First-principles data

According to HSE06, an Al_Hf-Ta_Hf pair in o-hafnium dioxide [Pca2_1] (charge -1, spin 1/2, about C1 symmetry, nucleus: O with 1 Al at 2.04 Å, 2 Hf at 2.15 to 2.28 Å and 1 Ta at 2.26 Å, 2.26 Å from the atom with the most spin) (remark: the electron may be partly the host's own) has a ¹⁷O principal hyperfine coupling constant (smallest in magnitude) of 2.73 MHz, a ¹⁷O HFC principal value Aii (second largest in magnitude) of 4.37 MHz, a ¹⁷O principal hyperfine coupling constant (largest in magnitude) of -8.61 MHz and a core-polarisation term of the isotropic ¹⁷O HFCC of 1.97 MHz.